DFT results

[B3LYP-D4/C-PCM] reaction of the silicon oxynitride model cluster Si(NHSiH3)2(OH)-OSiH3 with aqueous F⁻ to break the Si–O bond, 3 further explicit waters, etchant at 1 mol/L, associative path (remark: this method missed its lab check): Gibbs energy rise at 25 °C (between the two points that set ωB97M-V's barrier) = 80.1 kJ/mol
[ωB97M-V//ωB97X-D3(BJ)] gas-phase dissociation TiF2(NMe2) → TiF2 + NMe2 (remark: not checked against measurements): bond dissociation energy at 0 K = 3.59 eV
[rev-vdW-DF2] cobalt adatom on the silicon-terminated CoSi2(111) surface (remark: this method missed its lab check): formation energy (against Co(s)) = -0.24 eV
[HSE06 ΔSCF on r2SCAN geometries] amorphous InGaZnO4 generated with a cooling rate of 3 K/ps, O atom (neighbours In at 2.09 Å (which has 4 O), In at 2.16 Å (6 O), In at 2.17 Å (6 O), In at 2.39 Å (6 O)), defect-free, quenched sample 3 (remark: not checked against measurements; a learned potential made the glass): core-level O 1s binding-energy shift (relative to its element's mean in the defect-free film) = -0.42 eV
[ωB97M-V//ωB97X-D3(BJ)] gas-phase dissociation PH2(NHMe) → PH(NHMe) + H (remark: not checked against measurements): bond dissociation energy at 0 K = 3.20 eV
[detailed balance with unit sticking on optB88-vdW//rev-vdW-DF2] Ru(acac)2(CO)2 adsorbed on Al-terminated RuAl(100), acac: acetylacetonate (remark: the same calculation in rev-vdW-DF2 missed its lab check on binding energies): log10 of the desorption rate constant in s⁻¹ (200 °C) = -23.4, log10 of the desorption rate constant in s⁻¹ (300 °C) = -15.4, log10 of the desorption rate constant in s⁻¹ (400 °C) = -9.8
[ωB97X-D3(BJ)] gaseous Ru(O2CH), name: (formato)ruthenium: shortest Ru-O distance (center to ligand) = 2.229 Å, longest Ru-O distance (center to ligand) = 2.237 Å, O-Ru-O angle = 59 degrees
[r2SCAN+rVV10] OH-terminated anatase TiO2(001) (4.7 terminal OH nm⁻²), surface O atom (bonded to H and Ti, and to Ti of the adsorbate; donating an H bond to O; 0.2 Å below the adsorbate-free surface's top heavy atom) beside the adsorbed product of the step O-Ti(NMe2)3* + H2O → O-Ti(NMe2)2(OH)* + HNMe2 (earlier: Ti(NMe2)4 binds at O-H and loses NMe2 as HNMe2), coverage 0.78 per nm² (remark: the real surface's full reconstruction is left out; the product may have lower forms): bond length O-H = 0.98 Å, bond length O-Ti = 1.85 Å, bond length O-Ti (to the adsorbate) = 2.26 Å, hydrogen-bond length from H to its acceptor (donated to O) = 2.03 Å
[HSE06-D3//r2SCAN+rVV10] HCOOH on Si(100)(2×1) with a single NH2 and a single H on each dimer, the NH2 groups aligned on one side of the row, coverage 0.85 per nm², reacted: 1 of its O on 1 Si, its C on 1 Si, inserted into a surface bond, and in the surface 1 Si-Si bond opened (remark: not checked against measurements; other products may be lower): reactive adsorption energy from the gas (negative if exothermic) = -0.95 eV
[HISS] Ga vacancy near the interface of Al2O3 on GaN(0001), 1.6 Å into the GaN from interface 2, the N face, (000-1), of GaN against Al2O3, at a site bonded to 4 N (remark: one site in one model; the same calculation in HSE06 missed its lab check): transition level above valence band of GaN (-1/-2) = 2.44 eV
[r2SCAN-D4/SMD//B3LYP-D4] cleavage of the Ga–O bond in the Ga(OH)2(H2O)–OSn(OH)3 cluster (a model of In, Ga, Zn or Sn oxide, e.g. IGZO or ITO) by aqueous HCl, 3 further explicit waters, etchant at 1 mol/L, its parts already together, a path on which the metal first binds the new group (remark: this method missed its lab check; the vibrations don't confirm a saddle; includes the metal's uptake of water; the metal may hold too few waters; forms with a further bridge, which can be much lower, were left out): Gibbs energy of the second transition state relative to the separated reactants (Ga-O breaks, 25 °C) = -86.7 kJ/mol
[HSE06] gallium nitride, missing gallium atom, charge -2, spin 1/2, about Cs symmetry, nucleus: N with 3 Ga at 1.84 to 1.85 Å, 3.53 Å from the atom with the most spin, mean of 3 alike: net p spin on the atom (in its PAW sphere) = 0.014 electrons